Relaxed structures from a DFT study of these cases, among others:
- the reaction HF(g) → HF(surface, split or whole) on β-Si3N4(0001) with 6.0 NH2 and 6.0 NH per nm², after adsorbing 0.7 HF per nm²
- the removal of one surface atom as NH3(g) on β-Si3N4(0001) with 6.0 NH2 and 6.0 NH per nm², after adsorbing 0.7 HF per nm²
- the reaction HF(g) → HF(surface, split or whole) on β-Si3N4(0001) with 6.0 NH2 and 6.0 NH per nm², after adsorbing 1.3 HF per nm²
- the removal of one surface atom as NH3(g) on β-Si3N4(0001) with 6.0 NH2 and 6.0 NH per nm², after adsorbing 1.3 HF per nm²
- the reaction HF(g) → HF(surface, split or whole) on β-Si3N4(0001) with 6.0 NH2 and 6.0 NH per nm², after adsorbing 2.7 HF per nm²
- the removal of one surface atom as NH3(g) on β-Si3N4(0001) with 6.0 NH2 and 6.0 NH per nm², after adsorbing 2.7 HF per nm²
- the reaction HF(g) → HF(surface, split or whole) on β-Si3N4(0001) with 6.0 NH2 and 6.0 NH per nm², after adsorbing 4.0 HF per nm²
- the removal of one surface atom as NH3(g) on β-Si3N4(0001) with 6.0 NH2 and 6.0 NH per nm², after adsorbing 4.0 HF per nm²

They can include metastable forms and reference structures, such as a clean host or a free molecule. Learned potentials proposed many of the starting structures, and made any amorphous part.

The surface at one coverage (F4H49N69Si45), relaxed in r2SCAN+rVV10 with the first 60 atoms held:
167
Lattice="13.1581 0 0 -6.5791 11.3953 0 0 0 29" pbc="T T F"
H 10.907 0.976 2
H 6.859 1.361 2
H 1.971 1.461 2
H 4.328 4.775 2
H 0.28 5.159 2
H 8.55 5.26 2
H -2.251 8.573 2
H 6.859 8.958 2
H 1.971 9.058 2
H 4.546 1.866 2.36
H -0.657 2.727 2.36
H 9.269 3.005 2.359
H -2.033 5.664 2.36
H 5.922 6.525 2.36
H 2.689 6.803 2.359
H 4.546 9.463 2.36
H -0.657 10.323 2.36
H -3.89 10.602 2.359
N 8.772 0 3.197
Si 10.487 0.212 3.197
Si 7.731 1.379 3.197
Si 1.52 2.207 3.197
N -0.203 2.392 3.197
N 4.609 2.426 3.197
N 8.752 2.779 3.197
N 2.193 3.798 3.197
Si 3.908 4.011 3.197
Si 1.152 5.177 3.197
Si 8.099 6.006 3.197
N -1.97 6.225 3.197
N 6.376 6.191 3.197
N 2.173 6.577 3.197
N -4.386 7.597 3.197
Si -2.672 7.809 3.197
Si 7.731 8.975 3.197
Si 1.52 9.804 3.197
N -0.203 9.989 3.197
N 4.609 10.023 3.197
N -4.406 10.375 3.197
N 4.386 0 4.649
N 10.985 1.02 4.649
N 1.97 1.372 4.649
N 6.783 1.406 4.649
Si 5.059 1.591 4.649
Si -1.152 2.42 4.649
Si 9.251 3.586 4.649
N -2.193 3.799 4.649
N 4.406 4.818 4.649
N 0.203 5.205 4.649
N 8.549 5.171 4.649
Si -1.52 5.389 4.649
Si 5.427 6.218 4.649
Si 2.672 7.384 4.649
N 4.386 7.597 4.649
N -2.173 8.617 4.649
N 1.97 8.969 4.649
N 6.782 9.003 4.649
Si 5.059 9.188 4.649
Si -1.152 10.017 4.649
Si -3.908 11.183 4.649
N 8.772 0 6.117
Si 10.493 0.202 6.109
Si 7.739 1.387 6.102
Si 1.504 2.217 6.088
N -0.22 2.388 6.099
N 4.616 2.418 6.093
N 8.755 2.797 6.104
N 2.191 3.804 6.124
Si 3.912 4.003 6.102
Si 1.157 5.195 6.108
Si 8.087 6.011 6.09
N -1.959 6.215 6.099
N 6.361 6.187 6.098
N 2.179 6.595 6.099
N -4.385 7.601 6.122
Si -2.666 7.798 6.091
Si 7.734 8.987 6.102
Si 1.51 9.807 6.102
N -0.219 9.986 6.094
N 4.619 10.01 6.093
N -4.399 10.389 6.102
N 1.973 1.393 7.538
N 6.79 1.395 7.55
Si 5.08 1.592 7.547
N 8.559 5.198 7.541
N -2.183 8.618 7.546
N 10.98 1 7.563
Si -1.172 2.392 7.564
Si 9.248 3.602 7.571
N -2.188 3.795 7.649
N 4.408 4.802 7.558
N 0.218 5.216 7.564
Si -1.5 5.375 7.557
Si 5.412 6.207 7.56
Si 2.661 7.407 7.565
N 1.948 8.979 7.558
N 6.794 8.999 7.554
Si 5.071 9.187 7.557
Si -1.159 10.018 7.552
Si -3.91 11.205 7.557
N 4.387 0.007 7.651
N 4.384 7.595 7.654
N -0.15 2.404 8.944
N 4.555 2.462 8.925
N 8.701 2.766 8.94
N -2.018 6.263 8.923
N 2.149 6.544 8.948
N 4.571 10.058 8.926
N -4.423 10.342 8.937
Si 7.722 1.381 9.021
Si 1.533 2.253 8.954
Si 3.894 4.037 9.026
Si 1.125 5.181 9.048
Si 8.111 6.039 8.965
N 6.424 6.209 8.95
Si -2.712 7.806 8.966
Si 7.703 8.99 9.03
Si 1.553 9.821 9.026
N -0.162 10.014 8.95
Si 10.479 0.234 9.063
N 8.763 0.018 9.15
N 2.19 3.813 9.168
N -4.398 7.619 9.171
H -0.502 3.063 9.638
H 6.086 6.891 9.63
H -0.469 10.73 9.61
H 4.316 1.839 9.686
H 2.871 6.551 9.665
H 4.229 9.434 9.653
H 9.087 3.044 9.839
H -2.142 5.713 9.767
H -4.03 10.684 9.805
H -1.073 8.794 10.248
F 2.007 1.417 10.257
F 8.572 5.222 10.265
N 4.339 4.907 10.443
N 2.097 9.012 10.441
N 10.979 0.911 10.536
N 6.731 1.35 10.457
H 6.196 2.21 10.533
N 0.174 5.049 10.468
N -2.037 8.512 10.469
N 6.736 8.909 10.45
H 11.944 1.185 10.628
H 5.318 5.094 10.603
H 6.098 9.669 10.642
H 1.75 8.094 10.671
H -0.479 5.725 10.854
H -2.474 9.359 10.865
H 10.363 1.519 11.069
H 7.376 1.345 11.247
H 0.637 4.557 11.219
H -2.008 7.66 11.198
H 3.87 4.616 11.289
H 7.239 8.635 11.283
H 2.2 9.598 11.258
H 4.926 0.268 11.369
H 3.322 0.488 11.62
N -2.506 11.204 11.696
F 9.111 2.656 11.86
F -1.906 6.486 11.882
H 9.292 3.688 12.346
H -2.993 5.424 12.472
H -2.374 11.022 12.684
H 8.544 5.312 12.767
N 9.421 4.82 12.891
H 9.597 4.736 13.885

The surface at one coverage (F6H51N69Si45), relaxed in r2SCAN+rVV10 with the first 60 atoms held:
171
Lattice="13.1581 0 0 -6.5791 11.3953 0 0 0 29" pbc="T T F"
H 10.907 0.976 2
H 6.859 1.361 2
H 1.971 1.461 2
H 4.328 4.775 2
H 0.28 5.159 2
H 8.55 5.26 2
H -2.251 8.573 2
H 6.859 8.958 2
H 1.971 9.058 2
H 4.546 1.866 2.36
H -0.657 2.727 2.36
H 9.269 3.005 2.359
H -2.033 5.664 2.36
H 5.922 6.525 2.36
H 2.689 6.803 2.359
H 4.546 9.463 2.36
H -0.657 10.323 2.36
H -3.89 10.602 2.359
N 8.772 0 3.197
Si 10.487 0.212 3.197
Si 7.731 1.379 3.197
Si 1.52 2.207 3.197
N -0.203 2.392 3.197
N 4.609 2.426 3.197
N 8.752 2.779 3.197
N 2.193 3.798 3.197
Si 3.908 4.011 3.197
Si 1.152 5.177 3.197
Si 8.099 6.006 3.197
N -1.97 6.225 3.197
N 6.376 6.191 3.197
N 2.173 6.577 3.197
N -4.386 7.597 3.197
Si -2.672 7.809 3.197
Si 7.731 8.975 3.197
Si 1.52 9.804 3.197
N -0.203 9.989 3.197
N 4.609 10.023 3.197
N -4.406 10.375 3.197
N 4.386 0 4.649
N 10.985 1.02 4.649
N 1.97 1.372 4.649
N 6.783 1.406 4.649
Si 5.059 1.591 4.649
Si -1.152 2.42 4.649
Si 9.251 3.586 4.649
N -2.193 3.799 4.649
N 4.406 4.818 4.649
N 0.203 5.205 4.649
N 8.549 5.171 4.649
Si -1.52 5.389 4.649
Si 5.427 6.218 4.649
Si 2.672 7.384 4.649
N 4.386 7.597 4.649
N -2.173 8.617 4.649
N 1.97 8.969 4.649
N 6.782 9.003 4.649
Si 5.059 9.188 4.649
Si -1.152 10.017 4.649
Si -3.908 11.183 4.649
Si 10.493 0.196 6.091
Si 7.743 1.381 6.089
Si 1.512 2.212 6.103
N -0.215 2.382 6.095
N 4.626 2.418 6.099
N 8.753 2.79 6.096
N 2.197 3.799 6.107
Si 3.914 4.004 6.106
Si 1.164 5.184 6.092
Si 8.079 6.009 6.091
N -1.964 6.216 6.096
N 6.355 6.191 6.102
N 2.174 6.598 6.105
N 8.769 7.597 6.116
Si -2.67 7.799 6.094
Si 7.736 8.99 6.104
Si 1.51 9.803 6.105
N -0.217 9.986 6.099
N 4.623 10.008 6.102
N -4.398 10.392 6.105
N 2.197 11.392 6.109
N 10.977 1.005 7.542
N 6.811 1.396 7.547
N 0.214 5.177 7.532
N 8.534 5.171 7.546
Si -1.499 5.37 7.546
N 4.393 0.009 7.648
N 1.968 1.398 7.563
Si 5.086 1.597 7.561
Si -1.161 2.408 7.554
Si 9.251 3.595 7.555
N 10.96 3.791 7.609
N 4.384 4.814 7.556
Si 5.394 6.203 7.562
Si 2.648 7.407 7.577
N -2.178 8.61 7.553
N 1.962 8.995 7.565
N 6.798 9.006 7.562
Si 5.08 9.181 7.567
Si -1.162 10.014 7.558
Si -3.908 11.218 7.561
N 4.375 7.602 7.668
N -0.172 2.406 8.935
N 4.628 2.497 8.925
N -1.998 6.235 8.931
N 6.416 6.21 8.944
N 2.09 6.552 8.948
N -4.425 10.347 8.939
Si 10.478 0.206 8.977
Si 7.77 1.364 8.971
Si 1.52 2.227 9.027
N 8.751 2.748 8.966
Si 1.151 5.144 8.979
Si 8.103 6.043 8.956
Si -2.675 7.78 8.974
Si 7.728 8.973 9.029
Si 1.527 9.801 9.043
N -0.17 9.992 8.95
N 4.595 10.053 8.967
N 8.784 0.002 9.141
N 2.197 3.803 9.136
Si 3.907 4.038 9.055
N -4.375 7.603 9.097
H 6.082 6.886 9.632
H 9.454 2.834 9.705
H -2.005 5.614 9.742
H 4.193 9.417 9.654
H -0.596 10.459 9.744
H 4.668 1.982 9.792
H -0.657 2.773 9.752
H 2.593 6.781 9.8
H -3.965 10.66 9.783
F 10.954 1.013 10.271
F 6.82 1.368 10.273
F 0.195 5.109 10.257
N 1.976 1.418 10.503
N 4.357 4.751 10.526
N 8.519 5.239 10.517
N 6.818 8.84 10.479
N 2.058 9.018 10.479
H 9.469 4.695 10.578
H 5.282 5.135 10.624
N -2.198 8.477 10.563
H -2.207 9.507 10.7
H 6.168 9.566 10.739
H 1.311 0.709 10.79
F 10.713 4.041 10.777
H 7.801 4.573 10.79
H -1.247 8.147 10.916
H 1.394 8.335 10.854
H 3.673 5.253 11.094
H 3.736 0.503 11.168
H 2.048 2.107 11.245
H 8.63 6.007 11.244
H -2.906 8.073 11.238
H 2.23 9.701 11.209
H 7.35 8.488 11.269
H 5.346 0.394 11.473
N -2.101 11.262 11.473
F -0.07 7.575 11.755
H -1.852 4.996 11.924
H 1.517 6.642 12.146
F -3.93 7.174 12.144
N 2.468 6.31 12.331
H -0.946 6.464 12.257
H -2.295 11.022 12.439
N -1.716 5.796 12.594
H -2.62 6.335 12.6
H 2.995 7.126 12.623
H 2.421 5.696 13.136
H -1.505 5.449 13.52

The surface at one coverage (F8H53N69Si45), relaxed in r2SCAN+rVV10 with the first 60 atoms held:
175
Lattice="13.1581 0 0 -6.5791 11.3953 0 0 0 29" pbc="T T F"
H 10.907 0.976 2
H 6.859 1.361 2
H 1.971 1.461 2
H 4.328 4.775 2
H 0.28 5.159 2
H 8.55 5.26 2
H -2.251 8.573 2
H 6.859 8.958 2
H 1.971 9.058 2
H 4.546 1.866 2.36
H -0.657 2.727 2.36
H 9.269 3.005 2.359
H -2.033 5.664 2.36
H 5.922 6.525 2.36
H 2.689 6.803 2.359
H 4.546 9.463 2.36
H -0.657 10.323 2.36
H -3.89 10.602 2.359
N 8.772 0 3.197
Si 10.487 0.212 3.197
Si 7.731 1.379 3.197
Si 1.52 2.207 3.197
N -0.203 2.392 3.197
N 4.609 2.426 3.197
N 8.752 2.779 3.197
N 2.193 3.798 3.197
Si 3.908 4.011 3.197
Si 1.152 5.177 3.197
Si 8.099 6.006 3.197
N -1.97 6.225 3.197
N 6.376 6.191 3.197
N 2.173 6.577 3.197
N -4.386 7.597 3.197
Si -2.672 7.809 3.197
Si 7.731 8.975 3.197
Si 1.52 9.804 3.197
N -0.203 9.989 3.197
N 4.609 10.023 3.197
N -4.406 10.375 3.197
N 4.386 0 4.649
N 10.985 1.02 4.649
N 1.97 1.372 4.649
N 6.783 1.406 4.649
Si 5.059 1.591 4.649
Si -1.152 2.42 4.649
Si 9.251 3.586 4.649
N -2.193 3.799 4.649
N 4.406 4.818 4.649
N 0.203 5.205 4.649
N 8.549 5.171 4.649
Si -1.52 5.389 4.649
Si 5.427 6.218 4.649
Si 2.672 7.384 4.649
N 4.386 7.597 4.649
N -2.173 8.617 4.649
N 1.97 8.969 4.649
N 6.782 9.003 4.649
Si 5.059 9.188 4.649
Si -1.152 10.017 4.649
Si -3.908 11.183 4.649
N 8.774 0.004 6.112
Si 10.495 0.205 6.112
Si 7.739 1.389 6.1
Si 1.507 2.217 6.089
N -0.222 2.384 6.107
N 4.621 2.415 6.097
N 8.755 2.799 6.105
N 2.193 3.803 6.111
Si 3.914 4.002 6.106
Si 1.157 5.189 6.105
Si 8.087 6.01 6.092
N -1.965 6.211 6.105
N 6.365 6.178 6.098
N 2.176 6.592 6.096
N -4.387 7.598 6.109
Si -2.67 7.798 6.089
Si 7.739 8.984 6.09
Si 1.511 9.813 6.088
N -0.219 9.983 6.096
N 4.627 10.018 6.098
N -4.401 10.391 6.101
N 1.989 1.399 7.532
N 6.795 1.388 7.549
Si 2.686 7.408 7.547
N -2.216 8.632 7.537
N 1.977 8.989 7.534
N 6.803 8.988 7.542
N 10.968 0.997 7.579
Si 5.081 1.584 7.553
Si -1.168 2.391 7.579
Si 9.251 3.61 7.563
N -2.188 3.793 7.649
N 4.411 4.796 7.564
N 0.225 5.211 7.567
N 8.565 5.206 7.553
Si -1.499 5.383 7.569
Si 5.414 6.204 7.56
N 4.399 7.598 7.598
Si 5.08 9.182 7.556
Si -1.169 10.006 7.553
Si -3.912 11.208 7.557
N 4.386 0.001 7.654
N -0.137 2.376 8.947
N 4.586 2.449 8.941
N 8.686 2.766 8.935
N 2.208 6.556 8.936
N -0.162 9.971 8.933
N 4.586 10.034 8.946
N -4.446 10.352 8.942
Si 7.716 1.366 9.02
Si 1.547 2.245 8.963
Si 3.911 4.015 9.04
Si 1.181 5.208 9.02
Si 8.096 6.044 8.98
N 6.418 6.232 8.95
N -1.985 6.263 8.959
Si -2.682 7.798 8.968
Si 7.744 8.969 8.976
Si 1.526 9.836 8.955
N 8.768 0.005 9.149
Si 10.491 0.197 9.066
N 2.197 3.813 9.123
N -4.375 7.607 9.145
H 4.335 1.821 9.695
H -1.318 6.038 9.72
H 5.95 6.71 9.724
H 2.792 6.822 9.731
H -0.55 10.519 9.695
H -0.526 2.712 9.826
H 9.037 3.14 9.805
H 4.525 9.417 9.755
H -4.022 10.66 9.807
F 2.078 1.421 10.241
F 8.514 5.212 10.293
F -2.176 8.562 10.299
F 1.934 9.016 10.275
F 6.838 8.976 10.291
N 0.221 5.376 10.447
N 6.761 1.291 10.46
N 10.944 0.889 10.572
N 4.404 4.642 10.569
H 6.194 2.089 10.701
H 5.4 4.499 10.71
H 4.263 5.648 10.73
H 11.895 1.18 10.76
F 4.367 7.39 10.754
H -0.009 4.5 10.925
H 10.313 1.555 10.994
H 0.684 5.983 11.118
H 10.399 4.71 11.181
H 7.267 0.946 11.264
F -0.174 2.925 11.748
H 2.778 3.967 11.767
H 3.669 7.835 11.816
H -1.263 7.519 11.854
H 1.153 3.386 12.149
H -1.676 3.844 12.089
N -2.416 4.558 12.124
H 2.459 8.945 12.218
H 4.92 10.796 12.231
H 5.867 9.494 12.28
N 2.057 3.88 12.503
H -1.717 6.009 12.523
H 9.961 4.209 12.666
N -1.192 6.949 12.697
N 3.077 8.274 12.66
H 1.787 4.842 12.826
H -0.158 6.732 12.928
N 5.299 10.095 12.87
H 2.495 7.551 13.111
F 1.242 6.34 13.166
H 3.742 8.789 13.247
H 2.449 3.357 13.277
H -1.629 7.452 13.461
H 5.946 10.592 13.473

The surface at one coverage (F8H53N69Si45), relaxed in r2SCAN+rVV10 with the first 60 atoms held:
175
Lattice="13.1581 0 0 -6.5791 11.3953 0 0 0 29" pbc="T T F"
H 10.907 0.976 2
H 6.859 1.361 2
H 1.971 1.461 2
H 4.328 4.775 2
H 0.28 5.159 2
H 8.55 5.26 2
H -2.251 8.573 2
H 6.859 8.958 2
H 1.971 9.058 2
H 4.546 1.866 2.36
H -0.657 2.727 2.36
H 9.269 3.005 2.359
H -2.033 5.664 2.36
H 5.922 6.525 2.36
H 2.689 6.803 2.359
H 4.546 9.463 2.36
H -0.657 10.323 2.36
H -3.89 10.602 2.359
N 8.772 0 3.197
Si 10.487 0.212 3.197
Si 7.731 1.379 3.197
Si 1.52 2.207 3.197
N -0.203 2.392 3.197
N 4.609 2.426 3.197
N 8.752 2.779 3.197
N 2.193 3.798 3.197
Si 3.908 4.011 3.197
Si 1.152 5.177 3.197
Si 8.099 6.006 3.197
N -1.97 6.225 3.197
N 6.376 6.191 3.197
N 2.173 6.577 3.197
N -4.386 7.597 3.197
Si -2.672 7.809 3.197
Si 7.731 8.975 3.197
Si 1.52 9.804 3.197
N -0.203 9.989 3.197
N 4.609 10.023 3.197
N -4.406 10.375 3.197
N 4.386 0 4.649
N 10.985 1.02 4.649
N 1.97 1.372 4.649
N 6.783 1.406 4.649
Si 5.059 1.591 4.649
Si -1.152 2.42 4.649
Si 9.251 3.586 4.649
N -2.193 3.799 4.649
N 4.406 4.818 4.649
N 0.203 5.205 4.649
N 8.549 5.171 4.649
Si -1.52 5.389 4.649
Si 5.427 6.218 4.649
Si 2.672 7.384 4.649
N 4.386 7.597 4.649
N -2.173 8.617 4.649
N 1.97 8.969 4.649
N 6.782 9.003 4.649
Si 5.059 9.188 4.649
Si -1.152 10.017 4.649
Si -3.908 11.183 4.649
N 8.773 0.006 6.117
Si 10.495 0.204 6.109
Si 7.739 1.394 6.102
Si 1.508 2.216 6.088
N -0.221 2.387 6.106
N 4.619 2.414 6.097
N 8.756 2.801 6.1
N 2.192 3.803 6.112
Si 3.913 4.002 6.105
Si 1.156 5.19 6.107
Si 8.085 6.007 6.094
N -1.966 6.207 6.108
N 6.363 6.178 6.098
N 2.176 6.592 6.096
N 8.771 7.594 6.108
Si -2.67 7.796 6.09
Si 7.74 8.982 6.089
Si 1.51 9.813 6.088
N -0.219 9.984 6.096
N 4.625 10.017 6.097
N -4.4 10.388 6.099
N 1.99 1.395 7.53
Si 2.687 7.408 7.546
N -2.214 8.627 7.536
N 1.977 8.988 7.533
N 6.803 8.99 7.539
N 10.976 0.995 7.574
N 6.796 1.406 7.553
Si 5.08 1.584 7.555
Si -1.164 2.392 7.577
Si 9.247 3.603 7.566
N 4.408 4.797 7.562
N 0.226 5.213 7.573
N 8.553 5.195 7.557
Si -1.498 5.383 7.576
Si 5.411 6.203 7.56
N 4.399 7.599 7.6
Si 5.08 9.182 7.556
Si -1.169 10.002 7.553
Si -3.909 11.204 7.556
N 4.388 -0.001 7.654
N -2.189 3.791 7.662
N -0.136 2.362 8.947
N 4.579 2.45 8.94
N 8.722 2.742 8.941
N 2.212 6.558 8.938
N -0.161 9.965 8.931
N 4.579 10.032 8.947
N -4.442 10.346 8.939
Si 10.488 0.201 9.047
Si 7.718 1.363 9.021
Si 1.55 2.24 8.96
Si 3.908 4.017 9.04
Si 1.187 5.21 9.028
Si 8.088 6.035 8.986
N 6.411 6.231 8.952
N -1.98 6.261 8.975
Si -2.684 7.8 8.973
Si 7.746 8.962 8.972
Si 1.525 9.829 8.957
N 2.194 3.81 9.122
N -4.377 7.598 9.133
N 2.19 11.39 9.16
H 4.347 1.825 9.702
H 9.432 2.737 9.668
H -1.264 6.086 9.708
H 5.946 6.709 9.728
H 2.788 6.83 9.737
H -0.558 10.489 9.704
H -0.526 2.7 9.824
H 4.501 9.409 9.75
H -3.982 10.62 9.797
F 2.072 1.422 10.244
F 8.499 5.22 10.307
F -2.193 8.59 10.282
F 1.942 9.011 10.275
F 6.835 8.966 10.279
N 6.741 1.277 10.447
N 10.858 1.086 10.481
N 0.231 5.363 10.456
N 4.402 4.65 10.566
H 6.199 2.09 10.695
H 5.399 4.514 10.704
H -2.531 4.644 10.7
H 4.252 5.652 10.74
H 11.8 1.276 10.799
F 4.353 7.418 10.83
H 0.055 4.488 10.951
H 0.61 6.02 11.133
H 10.274 0.827 11.265
H 7.235 0.92 11.254
N -2.398 4.374 11.677
F -0.295 2.889 11.751
H -1.597 3.671 11.76
H 2.804 3.913 11.769
H 3.49 7.758 11.886
H 9.88 3.997 12.008
H 5.443 8.926 12.138
H 1.237 3.297 12.163
H -2.135 5.271 12.211
H -1.563 7.429 12.16
H 2.228 8.792 12.301
H 5.385 10.517 12.369
N 2.094 3.796 12.509
N 2.837 8.089 12.706
H 1.773 4.775 12.856
N -1.518 6.713 12.879
N 5.335 9.632 12.866
H -0.528 6.542 13.093
H 2.247 7.293 13.062
F 1.26 6.087 13.216
H 2.504 3.272 13.273
H 3.447 8.542 13.385
H 6.185 9.592 13.417
H -1.951 7.103 13.708
